{"compound": "BAlAsSb", "space_group": "No. 160", "method": "HSE06@PBE", "theoretical band gap [eV]": 1.3}
{"compound": "molybdenum(IV) sulfide (MoS2)", "system": "ultrathin sheet, uniaxial ε = +3% along the shortest lattice translation", "method": "GGA-PBEsol", "lowest optical phonon frequency at Γ (imaginary shown as negative) [1/cm]": 280.6}